Computed values

r²SCAN+DMFT at 600 K with U = 6.6 eV and a fixed double counting, paramagnetic gives tetragonal Co2Pd3Zn4 (I4/mmm, #139) (u: 6.6, double counting: fixed, bands: r2scan, kelvin: 600) a paramagnet's gap by DMFT of 0.0 eV and a paramagnet's largest lasting local moment along one axis by DMFT of 0.70 μB. PBEsol+DMFT at 600 K with a fixed double counting, paramagnetic predicts that Pd8Te (I4/mmm) has a paramagnet's gap by DMFT of 0.0 eV, a mass enhancement by DMFT of 1.10, an electronic heat capacity coefficient γ by DMFT, per formula unit of 17.5 mJ/(mol K²), a largest instantaneous local moment along one axis by DMFT of 0.68 μB and a paramagnet's largest lasting local moment along one axis by DMFT of 0.10 μB.